Simulation summary

* Si2N2O in Cmc21, interstitial S, in the lowest form on its migration path: DFT-PBEsol (remark: a rival form or path lies close; not checked against measurements) lowest principal elastic dipole moment at charge 0 (positive sign: defect expands the lattice) 2.3 eV, P_2 (q = 0), elastic dipole tensor eigenvalue with P_1 ≤ P_2 ≤ P_3 (positive for expansion) 4.5 eV, highest principal component of the elastic dipole tensor, P_max (charge state 0, positive for expansion of the host) 5.4 eV